DFT results

[r²SCAN] ScAlCO (10-10) in P63mc, No. 186: γ_surf = 1.62 J m⁻²
[r²SCAN] LuMg4Al3Cr4S16 in P2/m, No. 10: calculated density = 3.29 g/cm^3, ΔE vs. competing phases = 21 meV per atom, cohesion energy = 4.37 eV per atom
[r2SCAN+U] Na2Ni7O14 in P-1, No. 2: O vacancy formation energy E_vac at the surface = 0.87 eV
[r2SCAN+rVV10] Sc4GeSe3 in I4/mmm, No. 139: magnetization M = 0.00 μB per atom
[r2SCAN+U] Ho8Cr7SbO32 in I222: ΔH_f = -2.79 eV per atom
[the study of doping limits (r2SCAN, against HSE06's band edges)] MgC2 in P42/mnm: upper limit of the Fermi level under n-type doping, measured down from the CBM = -0.24 eV
[r²SCAN] MgB9N (10-11) in R-3m, No. 166: vacuum work function = 4.85 eV
[PBEsol] CaHf23N12 in Pmm2, No. 25: ΔH_f = -1.29 eV per atom